Relaxed structures from a DFT study of these cases:
- Si on N's site with added H near the interface of Si3N4 on the polar faces of GaN
- Si on N's site near the interface of Si3N4 on the polar faces of GaN

They can include metastable forms and reference structures, such as a clean host or a free molecule. Learned potentials proposed many of the starting structures, and made any amorphous part.

A periodic cell (Ga75H21N145Si51, charge +3), relaxed in r2SCAN:
292
Lattice="11.4786 0 0 -0.4415 11.4701 0 -0.2932 -0.2245 23.9293" pbc="T T T"
N 10.136 1.234 0.425
N 0.01 6.606 0.539
N 9.163 4.39 0.671
N 6.092 4.973 0.744
N 1.658 0.428 0.839
N 6.96 1.966 0.789
N 3.809 2.704 0.832
N 0.738 3.547 0.826
N 2.134 8.842 0.804
N 10.496 9.62 0.78
N 4.268 11.086 0.778
N 3.02 5.763 0.868
N 8.251 7.333 0.893
N 5.205 8.069 0.853
N 7.358 10.409 0.976
Ga 8.705 2.496 1.207
Ga 10.086 7.785 1.241
Ga 9.162 10.988 1.202
Ga 0.373 1.673 1.334
Ga 1.756 7.019 1.34
Ga 0.83 10.175 1.304
Ga 6.474 0.285 1.427
Ga 3.348 0.899 1.438
Ga 5.654 3.17 1.378
Ga 2.552 4.068 1.445
Ga 10.925 4.846 1.391
Ga 7.804 5.527 1.412
Ga 4.72 6.25 1.377
Ga 6.939 8.611 1.473
Ga 3.878 9.336 1.471
N 8.759 2.493 3.245
N 0.329 1.725 3.324
N 10.936 4.807 3.323
N 7.83 5.512 3.336
N 1.663 7.091 3.345
N 10.046 7.804 3.286
N 9.152 10.937 3.261
N 6.476 0.2 3.381
N 3.422 0.938 3.402
N 5.613 3.246 3.35
N 2.536 3.993 3.398
N 4.777 6.307 3.36
N 6.933 8.607 3.388
N 3.851 9.362 3.399
N 0.769 10.112 3.359
Ga 10.467 9.628 3.578
Ga 10.061 1.25 3.935
Ga 6.975 1.993 3.928
Ga 9.174 4.251 3.944
Ga -0.062 6.561 3.946
Ga 8.237 7.303 3.898
Ga 7.37 10.41 3.929
Ga 1.643 0.444 3.986
Ga 3.867 2.725 4.008
Ga 0.781 3.49 3.977
Ga 6.053 5.011 3.983
Ga 2.996 5.793 3.954
Ga 5.17 8.073 4.014
Ga 2.083 8.854 4.023
Ga 4.295 11.155 4.037
N 8.212 7.303 5.84
N 10.084 1.238 5.911
N 6.987 1.983 5.912
N 0.795 3.483 5.947
N 9.193 4.27 5.91
N 6.069 5.02 5.932
N 2.985 5.805 5.935
N -0.076 6.537 5.934
N 7.381 10.398 5.882
N 1.654 0.424 5.977
N 3.875 2.741 5.965
N 5.176 8.089 5.953
N 2.088 8.883 5.986
N 4.303 11.159 5.988
Ga 9.976 7.682 6.308
Ga 7.826 5.511 6.52
Ga 6.929 8.625 6.533
Ga 9.062 11.018 6.49
Ga 6.508 0.219 6.577
Ga 3.429 0.978 6.62
Ga 0.372 1.715 6.624
Ga 8.731 2.498 6.566
Ga 5.647 3.238 6.573
Ga 2.561 4.02 6.589
Ga 10.962 4.739 6.559
Ga 4.754 6.295 6.573
Ga 1.702 7.092 6.574
Ga 3.879 9.374 6.601
N 10.458 9.534 6.58
Ga 0.867 10.166 6.758
Si 9.822 9.253 8.248
N 6.521 0.231 8.541
N 8.784 2.477 8.521
N 5.701 3.276 8.523
N 10.996 4.795 8.518
N 7.9 5.583 8.459
N 4.789 6.296 8.525
N 1.732 7.138 8.529
N 6.938 8.651 8.483
N 3.956 9.377 8.54
N 9.053 10.855 8.468
N 3.507 1.05 8.573
N 0.389 1.706 8.605
N 2.571 4.034 8.556
N 1.102 10.279 8.708
Ga 8.311 7.385 9.033
Ga 9.203 4.297 9.122
Ga 10.089 1.189 9.205
Ga 6.998 2.001 9.186
Ga 3.949 2.81 9.226
Ga 6.145 5.042 9.152
Ga 3.053 5.791 9.21
Ga 0.146 6.43 9.226
Ga 5.23 8.073 9.153
Ga 7.321 10.417 9.23
Ga 4.319 11.178 9.189
Ga 0.85 3.486 9.259
Ga 2.288 8.87 9.288
Ga 1.828 0.577 9.361
Ga -0.28 9.735 9.898
N 9.227 4.355 11.032
N 8.42 7.428 10.963
N 10.085 1.231 11.126
N 7.017 1.982 11.146
N 6.181 5.023 11.091
N 3.021 5.831 11.145
N -0.04 6.676 11.064
N 5.274 8.062 11.079
N 4.306 11.119 11.122
N 3.94 2.809 11.174
N 0.845 3.546 11.239
N 2.176 8.872 11.238
N 7.468 10.411 11.175
N 1.779 0.487 11.336
Ga 6.506 0.184 11.742
Ga 8.795 2.575 11.694
Ga 10.972 4.869 11.686
Ga 7.914 5.656 11.697
Ga 4.827 6.266 11.723
Ga 7.034 8.596 11.708
N 10.697 9.837 11.693
Ga 5.714 3.256 11.8
Ga 10.112 7.933 11.801
Ga 3.995 9.311 11.806
Ga 3.561 1.028 11.9
Ga 0.365 1.732 11.888
Ga 2.629 4.074 11.948
Ga 1.724 7.084 11.872
Ga 9.135 11.048 11.99
Ga 1.096 10.198 12.261
H 0.166 1.523 13.409
H 3.821 1.162 13.474
N 8.981 2.948 13.538
N 6.13 -0.001 13.559
N 10.83 5.2 13.591
N 8.113 5.773 13.604
N 5.037 6.1 13.604
N 7.017 8.263 13.581
N 10.017 7.797 13.663
N 2.969 4.285 13.807
N 1.424 7.154 13.764
N 4.104 8.679 13.765
N 5.611 3.148 13.867
N 9.055 -0.01 13.955
H 0.014 4.524 14.019
H 6.577 3.402 14.11
Si 9.175 4.569 14.08
N 1.689 9.84 14.062
Si 8.42 7.405 14.174
Si 5.531 7.6 14.211
H 4.307 9.607 14.173
Si -0.189 6.831 14.304
Si 4.578 4.649 14.372
H 0.473 2.647 14.476
Si 2.442 8.322 14.538
H 9.354 10.969 14.517
Si 5.616 1.333 14.594
Si 6.98 11.179 14.643
Si 8.857 1.729 14.726
N 0.57 3.405 15.153
N 7.28 1.38 15.285
Si 2.195 3.905 15.282
Si 0.937 10.601 15.324
N 1.538 0.81 15.517
N 9.222 4.321 15.741
N 10.702 10.629 15.693
N 3.397 2.736 15.843
N 4.678 0.451 15.909
N 10.121 1.833 15.911
N 5.719 7.641 15.915
N 8.484 7.845 15.868
N 6.61 10.165 15.934
N -0.368 6.778 16.035
N 4.73 4.833 16.096
Si 10.634 3.457 16.184
N 2.832 8.021 16.204
Si -0.088 0.796 16.3
Si 3.044 1.178 16.287
H 9.035 5.095 16.367
N 1.97 5.252 16.406
Si 7.059 8.581 16.461
Si 9.819 7.572 16.917
Si 4.408 7.915 16.929
N 1.311 10.021 16.944
Si 5.289 10.857 16.935
Si 4.561 3.338 16.993
H 6.45 2.061 17.085
Si 3.465 5.389 17.215
Si 0.519 5.738 17.176
Si -0.352 10.185 17.326
N 4.271 9.566 17.545
N 11.086 4.2 17.625
Si 2.537 9.155 17.64
N 5.713 2.352 17.731
H 6.818 6.034 17.844
N 2.607 1.346 17.927
N -0.137 0.308 18.014
N 10.312 8.902 17.955
N 9.406 6.418 18.098
N 4.091 6.684 18.12
N 6.865 0.109 18.183
N 3.51 3.993 18.202
N 7.096 8.754 18.166
H 2.071 0.598 18.341
N 0.616 6.735 18.605
H 8.735 2.131 18.666
Si 7.933 5.978 18.803
Si 2.681 2.722 18.935
Si 7.38 10.347 18.895
N 9.642 2.192 19.122
Si 10.065 3.872 19.062
Si 5.92 1.259 19.163
N 8.359 4.412 19.344
Si 10.359 0.672 19.418
Si 10.574 6.496 19.383
N 2.126 8.831 19.359
N 8.986 10.656 19.512
Si 6.506 8.11 19.729
Si 10.116 9.281 19.66
Si 4.287 6.26 19.843
N 4.983 -0.088 19.961
N 1.307 3.013 19.964
Si 1.618 7.251 19.958
N 3.821 2.281 20.116
N 10.934 4.962 20.088
N 5.435 4.884 20.182
N 2.575 5.842 20.284
N 7.502 6.847 20.257
N 9.907 7.755 20.33
N 4.901 7.909 20.291
N 6.645 9.737 20.329
N 6.406 2.454 20.384
Si 7.114 4.022 20.434
N 2.146 0.301 20.505
Si 1.137 4.638 20.611
N -0.023 9.871 20.616
Si 1.721 10.048 20.596
Si 3.778 0.725 20.791
Si 4.898 3.347 20.757
Si 4.784 9.716 20.812
Si 1.132 1.581 21.043
N 10.989 0.925 21.13
H -0.381 10.691 21.123
Si 8.695 7.362 21.471
H 0.171 8.221 21.532
N 0.711 7.355 21.577
N 3.137 9.857 21.694
Si 7.265 10.079 21.921
N 8.36 0.275 22.135
N 7.351 4.295 22.175
N 0.779 4.812 22.325
N 8.217 8.736 22.342
H 7.545 0.832 22.419
N 4.497 3.627 22.41
N 9.542 6.015 22.369
N 5.532 10.135 22.421
N 4.071 0.929 22.473
Si 9.794 1.258 22.458
N 1.661 2.278 22.537
N 10.108 3.026 22.508
H 5.479 6.125 22.558
Si -0.166 6.215 22.625
Si 8.957 4.386 22.818
Si 5.765 4.721 22.914
Si 4.041 10.816 22.95
Si 3.411 2.394 23.032
Si 0.369 3.334 23.025
H 1.913 8.604 23.71
H 10.123 9.371 23.683
H 7.9 7.257 23.808
H 4.922 7.898 23.76
H 6.809 10.128 23.926

A periodic cell (Ga75H21N145Si51, charge +4, net moment 1 μB), relaxed in r2SCAN:
292
Lattice="11.4786 0 0 -0.4415 11.4701 0 -0.2932 -0.2245 23.9293" pbc="T T T"
H 7.113 10.342 0.001
N 10.138 1.23 0.426
N 0.007 6.609 0.539
N 9.161 4.386 0.676
N 6.092 4.969 0.744
N 1.66 0.424 0.83
N 6.96 1.962 0.778
N 3.812 2.702 0.83
N 0.74 3.546 0.83
N 2.134 8.842 0.813
N 10.499 9.618 0.791
N 4.268 11.082 0.777
N 3.02 5.762 0.855
N 8.252 7.329 0.908
N 5.207 8.068 0.857
N 7.362 10.405 0.981
Ga 8.702 2.488 1.222
Ga 9.165 10.984 1.221
Ga 0.377 1.668 1.342
Ga 10.085 7.79 1.268
Ga 0.831 10.177 1.324
Ga 6.477 0.283 1.432
Ga 3.346 0.897 1.444
Ga 5.657 3.164 1.386
Ga 10.924 4.838 1.403
Ga 7.801 5.522 1.425
Ga 4.717 6.248 1.384
Ga 1.761 7.017 1.35
Ga 2.558 4.069 1.451
Ga 6.937 8.609 1.488
Ga 3.88 9.333 1.481
N 8.759 2.491 3.247
N 0.331 1.723 3.325
N 10.936 4.806 3.327
N 7.829 5.509 3.342
N 1.663 7.09 3.346
N 10.047 7.805 3.295
N 9.154 10.936 3.268
N 6.477 0.2 3.381
N 3.422 0.937 3.402
N 5.615 3.244 3.351
N 2.538 3.993 3.398
N 4.776 6.305 3.361
N 6.933 8.606 3.397
N 3.853 9.361 3.404
N 0.77 10.113 3.367
Ga 10.469 9.628 3.603
Ga 10.063 1.251 3.942
Ga 6.975 1.991 3.937
Ga 8.237 7.3 3.909
Ga 7.369 10.409 3.937
Ga 1.645 0.445 3.996
Ga 3.868 2.724 4.012
Ga 0.783 3.488 3.983
Ga 9.174 4.249 3.952
Ga 6.052 5.009 3.989
Ga 2.997 5.792 3.963
Ga -0.061 6.56 3.956
Ga 5.17 8.071 4.021
Ga 2.084 8.853 4.03
Ga 4.296 11.155 4.043
N 8.212 7.301 5.846
N 10.085 1.24 5.913
N 6.988 1.982 5.915
N 0.796 3.483 5.948
N 9.193 4.269 5.913
N 6.068 5.019 5.934
N 2.985 5.804 5.939
N -0.075 6.536 5.938
N 7.381 10.398 5.886
N 1.655 0.425 5.98
N 3.876 2.741 5.966
N 5.176 8.087 5.957
N 2.089 8.883 5.988
N 4.303 11.159 5.99
Ga 9.975 7.678 6.322
Ga 7.826 5.509 6.524
Ga 6.93 8.624 6.536
Ga 9.061 11.02 6.492
Ga 6.508 0.219 6.582
Ga 3.431 0.978 6.624
Ga 0.374 1.715 6.628
Ga 8.732 2.498 6.571
Ga 5.647 3.237 6.577
Ga 2.562 4.02 6.592
Ga 10.963 4.737 6.562
Ga 4.754 6.294 6.577
Ga 1.702 7.091 6.579
Ga 3.88 9.374 6.604
N 10.459 9.535 6.573
Ga 0.867 10.166 6.761
Si 9.822 9.256 8.244
N 6.522 0.231 8.544
N 8.785 2.477 8.523
N 5.702 3.275 8.525
N 10.997 4.795 8.52
N 7.901 5.582 8.461
N 4.79 6.297 8.528
N 1.734 7.138 8.532
N 6.942 8.651 8.485
N 3.958 9.377 8.542
N 9.055 10.857 8.467
N 3.508 1.05 8.575
N 0.39 1.707 8.607
N 2.572 4.034 8.558
N 1.103 10.28 8.711
Ga 8.311 7.384 9.034
Ga 9.204 4.297 9.122
Ga 10.091 1.19 9.204
Ga 7 2.001 9.187
Ga 3.95 2.81 9.226
Ga 6.146 5.042 9.152
Ga 3.054 5.791 9.21
Ga 0.146 6.43 9.226
Ga 5.233 8.074 9.154
Ga 7.323 10.417 9.229
Ga 4.319 11.178 9.188
Ga 0.851 3.486 9.259
Ga 2.289 8.87 9.288
Ga 1.829 0.578 9.363
Ga -0.282 9.735 9.895
N 9.227 4.356 11.033
N 8.421 7.43 10.964
N 10.088 1.232 11.126
N 7.019 1.983 11.148
N 6.182 5.024 11.092
N 3.022 5.832 11.146
N -0.039 6.678 11.064
N 5.277 8.063 11.081
N 4.307 11.12 11.122
N 3.942 2.81 11.175
N 0.846 3.548 11.24
N 2.179 8.872 11.238
N 7.471 10.411 11.174
N 1.784 0.49 11.342
Ga 6.508 0.183 11.736
Ga 8.797 2.575 11.691
Ga 10.973 4.87 11.68
Ga 7.915 5.657 11.692
Ga 4.828 6.267 11.72
Ga 7.036 8.598 11.707
N 10.699 9.839 11.691
Ga 5.717 3.259 11.796
Ga 10.113 7.936 11.796
Ga 3.997 9.312 11.801
Ga 3.567 1.031 11.897
Ga 0.367 1.735 11.888
Ga 2.63 4.075 11.941
Ga 1.726 7.085 11.866
Ga 9.137 11.049 11.982
Ga 1.098 10.2 12.252
H 0.164 1.53 13.411
H 3.854 1.174 13.478
N 8.982 2.948 13.537
N 6.127 -0.01 13.553
N 10.83 5.202 13.588
N 8.112 5.774 13.603
N 5.036 6.101 13.604
N 7.019 8.267 13.585
N 10.017 7.801 13.662
N 2.969 4.282 13.803
N 1.425 7.154 13.762
N 4.106 8.679 13.766
N 5.61 3.151 13.865
N 9.052 -0.006 13.952
H 0.015 4.527 14.011
H 6.575 3.401 14.112
Si 9.174 4.57 14.071
N 1.69 9.841 14.057
Si 8.421 7.404 14.167
Si 5.532 7.6 14.206
H 4.309 9.609 14.168
Si -0.189 6.832 14.291
Si 4.579 4.649 14.365
H 0.462 2.653 14.466
Si 2.444 8.324 14.529
H 9.349 10.97 14.51
Si 5.603 1.33 14.573
Si 6.977 11.181 14.634
Si 8.849 1.728 14.721
N 0.566 3.401 15.155
N 7.27 1.38 15.277
Si 2.193 3.899 15.272
Si 0.935 10.604 15.312
N 1.535 0.812 15.514
N 9.217 4.324 15.736
N 10.7 10.631 15.69
N 3.393 2.738 15.848
N 4.672 0.45 15.904
N 10.11 1.833 15.917
N 5.723 7.639 15.916
N 8.487 7.84 15.871
N 6.611 10.169 15.931
N -0.369 6.776 16.029
N 4.731 4.835 16.094
Si 10.626 3.455 16.176
N 2.833 8.024 16.201
Si -0.09 0.801 16.291
Si 3.043 1.177 16.282
H 9.031 5.106 16.349
N 1.971 5.248 16.397
Si 7.061 8.587 16.448
Si 9.825 7.574 16.907
Si 4.41 7.915 16.922
N 1.31 10.025 16.936
Si 5.286 10.861 16.92
Si 4.561 3.341 16.987
H 6.443 2.06 17.076
Si 0.52 5.729 17.149
Si 3.465 5.39 17.205
Si -0.348 10.192 17.314
N 4.277 9.567 17.544
N 11.079 4.202 17.62
Si 2.545 9.163 17.619
N 5.711 2.356 17.727
N 2.603 1.343 17.925
H 6.818 6.051 17.863
N -0.138 0.307 18.015
N 10.319 8.903 17.956
N 9.42 6.442 18.121
N 4.083 6.686 18.118
N 6.859 0.116 18.176
N 3.51 3.999 18.204
N 7.112 8.766 18.159
H 2.057 0.6 18.333
H 8.752 2.124 18.633
N 0.624 6.726 18.585
Si 7.949 5.969 18.798
Si 2.684 2.72 18.927
Si 7.377 10.365 18.884
N 9.64 2.191 19.125
Si 10.074 3.862 19.058
Si 5.91 1.262 19.154
N 8.37 4.415 19.35
N 2.125 8.834 19.346
Si 10.368 0.681 19.421
Si 10.609 6.462 19.378
N 8.986 10.664 19.509
Si 10.114 9.317 19.629
Si 6.519 8.141 19.71
Si 4.303 6.257 19.832
Si 1.632 7.248 19.905
N 4.979 -0.098 19.958
N 1.317 3.01 19.969
N 3.837 2.276 20.098
N 10.946 4.947 20.092
N 5.457 4.892 20.173
N 7.572 6.905 20.246
N 2.581 5.857 20.299
N 9.901 7.749 20.334
N 4.929 7.899 20.285
N 6.655 9.753 20.327
N 6.41 2.446 20.38
Si 7.128 3.999 20.436
N 2.143 0.294 20.503
Si 1.151 4.629 20.625
N -0.032 9.85 20.624
Si 1.733 10.045 20.59
Si 4.905 3.35 20.749
Si 3.779 0.726 20.785
Si 4.788 9.722 20.81
Si 1.133 1.576 21.049
N 10.992 0.915 21.133
H -0.397 10.66 21.15
N 0.595 7.331 21.493
Si 8.688 7.359 21.54
H 0.175 8.261 21.535
N 3.134 9.837 21.692
Si 7.262 10.097 21.926
N 8.358 0.281 22.136
N 7.352 4.292 22.171
N 0.775 4.818 22.332
H 7.549 0.837 22.44
N 4.496 3.627 22.398
N 9.528 6.007 22.377
N 8.227 8.753 22.351
N 5.53 10.134 22.415
N 4.068 0.922 22.465
Si 9.796 1.254 22.475
N 1.665 2.281 22.536
N 10.112 3.024 22.506
H 5.482 6.12 22.553
Si -0.193 6.196 22.651
Si 8.948 4.365 22.832
Si 5.761 4.716 22.921
Si 3.415 2.39 23.035
Si 0.372 3.332 23.035
Si 4.039 10.813 22.956
H 1.924 8.622 23.721
H 10.131 9.375 23.696
H 7.892 7.244 23.826
H 4.924 7.896 23.765

A periodic cell (Ga75H21N145Si51, charge +4, net moment 1 μB), relaxed in r2SCAN:
292
Lattice="11.4786 0 0 -0.4415 11.4701 0 -0.2932 -0.2245 23.9293" pbc="T T T"
N 10.155 1.247 0.422
N 0.029 6.641 0.533
N 9.18 4.414 0.671
N 6.109 5.001 0.74
N 10.524 9.655 0.714
N 6.974 1.989 0.782
N 3.829 2.733 0.834
N 0.744 3.592 0.832
N 2.17 8.866 0.778
N 4.29 11.105 0.78
N 3.045 5.792 0.87
N 8.282 7.365 0.887
N 5.237 8.091 0.858
N 1.675 0.482 0.976
N 7.391 10.426 0.974
Ga 8.716 2.527 1.206
Ga 9.202 10.993 1.238
Ga 1.771 7.041 1.338
Ga 10.113 7.845 1.271
Ga 0.821 10.124 1.307
Ga 6.52 0.301 1.421
Ga 0.317 1.772 1.362
Ga 5.686 3.205 1.382
Ga 2.568 4.103 1.447
Ga 10.933 4.908 1.398
Ga 7.827 5.565 1.405
Ga 4.744 6.277 1.384
Ga 3.456 0.948 1.465
Ga 6.973 8.631 1.486
Ga 3.911 9.348 1.473
N 8.78 2.531 3.237
N 10.093 7.872 3.247
N 9.199 10.973 3.23
N 0.357 1.763 3.316
N 10.955 4.856 3.33
N 7.853 5.546 3.327
N 1.678 7.122 3.341
N 0.826 10.167 3.269
N 6.51 0.225 3.377
N 3.456 0.967 3.398
N 5.636 3.276 3.353
N 2.558 4.025 3.398
N 4.801 6.338 3.373
N 6.974 8.634 3.402
N 3.896 9.382 3.401
Ga 10.523 9.687 3.839
Ga 10.072 1.273 3.919
Ga 7 2.019 3.922
Ga 9.194 4.287 3.94
Ga 8.319 7.336 3.887
Ga 7.432 10.446 3.912
Ga 1.671 0.472 3.977
Ga 3.889 2.765 4.009
Ga 0.794 3.545 3.977
Ga 6.086 5.045 3.981
Ga 3.011 5.832 3.95
Ga -0.071 6.633 3.967
Ga 5.218 8.1 4.019
Ga 2.111 8.89 3.988
Ga 4.337 11.173 4.033
N 8.285 7.314 5.815
N 10.546 9.727 5.786
N 10.097 1.293 5.891
N 7 1.998 5.911
N 0.797 3.544 5.943
N 9.201 4.292 5.913
N 6.092 5.036 5.94
N 3.003 5.835 5.939
N 7.436 10.428 5.886
N 1.678 0.473 5.953
N 3.884 2.758 5.965
N -0.101 6.631 5.954
N 5.224 8.117 5.994
N 2.111 8.91 5.96
N 4.333 11.178 5.984
Ga 10.025 7.934 6.403
Ga 7.02 8.624 6.436
Ga 9.204 10.992 6.394
Ga 10.957 4.819 6.545
Ga 7.862 5.556 6.488
Ga 6.553 0.221 6.554
Ga 3.44 0.984 6.602
Ga 0.378 1.762 6.588
Ga 8.748 2.514 6.55
Ga 5.659 3.246 6.556
Ga 2.568 4.045 6.574
Ga 4.775 6.309 6.554
Ga 1.692 7.117 6.551
Ga 3.885 9.397 6.575
Ga 0.78 10.173 6.6
Si 9.24 9.019 8.348
N 9.158 10.839 8.409
N 6.521 0.206 8.537
N 8.77 2.45 8.518
N 5.653 3.215 8.518
N 2.573 4.026 8.547
N 10.976 4.796 8.521
N 7.86 5.478 8.46
N 4.815 6.295 8.528
N 1.73 7.118 8.521
N 7.396 8.683 8.463
N 3.919 9.373 8.533
N 3.447 0.974 8.563
N 0.385 1.715 8.575
N 0.841 10.157 8.626
Ga 9.212 4.242 9.141
Ga 10.107 1.2 9.181
Ga 6.987 1.99 9.187
Ga 3.892 2.748 9.22
Ga 0.846 3.484 9.247
Ga 6.084 4.948 9.166
Ga 3.035 5.781 9.204
Ga 0.139 6.424 9.226
Ga 5.095 8.052 9.193
Ga 4.306 11.168 9.195
Ga 1.738 0.475 9.298
Ga 8.028 7.08 9.345
Ga 2.168 8.878 9.257
Ga 7.37 10.532 9.291
Ga 10.853 9.723 9.771
N 10.065 1.21 11.113
N 6.999 1.964 11.148
N 9.197 4.333 11.054
N 6.144 4.978 11.107
N 3.009 5.815 11.14
N -0.064 6.652 11.067
N 8.344 7.338 11.128
N 5.278 8.055 11.074
N 4.295 11.099 11.121
N 3.901 2.767 11.165
N 0.828 3.53 11.23
N 2.163 8.852 11.207
N 7.459 10.412 11.204
N 1.732 0.431 11.267
N 10.629 9.804 11.64
Ga 8.782 2.548 11.711
Ga 10.953 4.846 11.698
Ga 4.803 6.239 11.737
Ga 6.473 0.183 11.768
Ga 5.665 3.203 11.809
Ga 7.856 5.554 11.822
Ga 10.105 7.902 11.818
Ga 7.007 8.612 11.772
Ga 3.956 9.304 11.806
Ga 3.497 0.983 11.886
Ga 0.359 1.704 11.859
Ga 2.61 4.051 11.949
Ga 1.704 7.07 11.863
Ga 9.131 11.046 12.032
Ga 1.037 10.152 12.19
H 3.688 1.094 13.449
H 0.184 1.49 13.384
N 6.119 0.005 13.581
N 8.971 2.927 13.554
N 10.815 5.175 13.604
N 5.033 6.087 13.609
N 7.003 8.251 13.616
N 8.083 5.732 13.694
N 10.001 7.767 13.674
N 2.965 4.272 13.803
N 1.411 7.132 13.756
N 4.091 8.667 13.755
N 5.598 3.122 13.873
N 9.051 -0.025 13.974
H 0.002 4.499 14.03
N 1.647 9.817 14.02
H 6.568 3.379 14.096
Si 9.174 4.539 14.126
Si 8.409 7.384 14.206
Si 5.513 7.588 14.231
H 4.29 9.595 14.165
Si -0.197 6.807 14.312
Si 4.57 4.634 14.38
H 0.478 2.624 14.487
Si 2.418 8.313 14.528
H 9.351 10.953 14.544
Si 5.633 1.332 14.64
Si 6.975 11.167 14.662
Si 8.861 1.715 14.751
N 0.571 3.388 15.156
N 7.287 1.368 15.313
Si 2.194 3.893 15.284
Si 0.927 10.587 15.3
N 1.539 0.795 15.514
N 10.695 10.618 15.686
N 3.398 2.726 15.845
N 9.229 4.284 15.78
N 4.677 0.447 15.924
N 10.13 1.815 15.922
N 5.711 7.629 15.927
N 8.48 7.836 15.886
N 6.601 10.152 15.945
N -0.372 6.761 16.04
N 4.727 4.823 16.099
Si 10.651 3.433 16.208
N 2.828 8.018 16.192
Si -0.08 0.778 16.304
Si 3.038 1.169 16.293
H 9.037 5.06 16.403
N 1.97 5.245 16.401
Si 7.053 8.57 16.475
Si 9.82 7.559 16.928
Si 4.397 7.907 16.934
N 1.306 10.007 16.922
Si 4.558 3.33 17.001
Si 5.285 10.847 16.95
H 6.46 2.068 17.106
Si 3.46 5.381 17.218
Si 0.524 5.727 17.182
Si -0.353 10.169 17.317
N 4.262 9.558 17.549
N -0.37 4.184 17.641
Si 2.529 9.151 17.635
N 5.711 2.351 17.742
N 2.593 1.343 17.932
H 6.825 6.024 17.852
N -0.131 0.289 18.015
N 10.313 8.891 17.956
N 9.414 6.402 18.105
N 4.08 6.679 18.122
N 6.862 0.102 18.19
N 3.502 3.986 18.206
N 7.093 8.747 18.175
H 2.047 0.599 18.341
N 0.623 6.729 18.605
H 8.74 2.128 18.679
Si 7.938 5.969 18.813
Si 2.682 2.714 18.946
Si 7.38 10.342 18.899
N 9.653 2.185 19.124
Si 10.074 3.865 19.075
Si 5.919 1.255 19.173
Si 10.363 0.661 19.418
N 8.369 4.404 19.354
Si 10.583 6.489 19.389
N 2.124 8.831 19.357
N 8.987 10.649 19.513
Si 6.51 8.103 19.739
Si 10.119 9.275 19.66
Si 4.29 6.256 19.846
N 4.984 -0.095 19.969
N 1.325 3.008 20.001
Si 1.623 7.249 19.957
N 3.834 2.272 20.115
N 10.947 4.957 20.096
N 5.441 4.881 20.179
N 2.58 5.838 20.288
N 7.509 6.842 20.265
N 9.915 7.749 20.33
N 4.902 7.904 20.294
N 6.645 9.734 20.335
N 6.412 2.449 20.393
Si 7.122 4.017 20.442
N 2.145 0.299 20.515
Si 1.149 4.642 20.62
N -0.021 9.868 20.618
Si 1.723 10.043 20.596
Si 3.779 0.719 20.796
Si 4.905 3.346 20.755
Si 4.79 9.711 20.815
N 10.988 0.918 21.136
Si 1.127 1.569 21.056
H -0.383 10.686 21.123
Si 8.705 7.362 21.474
H 0.176 8.217 21.528
N 0.722 7.355 21.574
N 3.14 9.859 21.699
Si 7.275 10.081 21.922
N 8.362 0.281 22.138
N 7.356 4.302 22.179
N 0.797 4.812 22.334
N 8.228 8.74 22.336
H 7.545 0.838 22.416
N 4.5 3.635 22.408
N 9.557 6.017 22.366
N 5.54 10.134 22.425
N 4.065 0.929 22.482
Si 9.793 1.265 22.457
N 10.111 3.033 22.507
H 5.475 6.136 22.546
N 1.642 2.234 22.585
Si -0.152 6.223 22.632
Si 8.964 4.4 22.818
Si 5.771 4.737 22.911
Si 4.057 10.819 22.949
Si 3.43 2.404 23.036
Si 0.359 3.344 23.031
H 10.125 9.393 23.622
H 1.961 8.605 23.685
H 7.93 7.302 23.804
H 4.962 7.918 23.765
H 6.856 10.13 23.922
